Crystal; Case; Method; Remark; Result
amorphous SiO2 surface with 4.1 OH groups per nm²; "band of the Si-O stretch of OH bonded to Si (mixed with the Si-O stretch of O bonded to Hf and Si; 2 modes per cell) at the reacting site after the step O-H* + O-Hf(C5H5)(NMe2)2* → (O)2Hf(C5H5)(NMe2)* + HNMe2 (earlier: HfCp(NMe2)3 binds at O-H and loses NMe2 as HNMe2), 1.5 nm² cell"; r²SCAN+rVV10; "not checked against measurements; one small patch, and a learned potential made the glass; the product may have lower forms"; IR intensity per cell with the field normal to the surface 4.7 km/mol
reaction Rh(EtCp)(cod)* → Rh(cod)* + (EtCp)* on Rh(211) precovered with 11.2 H per nm²; 1.78 nm² cell, cod: 1,5-cyclooctadiene; harmonic transition-state theory on rev-vdW-DF2; "this method missed its lab check on clean surfaces' barriers; may be too fast, as any rise to the separated fragments isn't counted"; log10 of the reactive sticking probability at 300 °C, assuming no blocking by the layer 0.0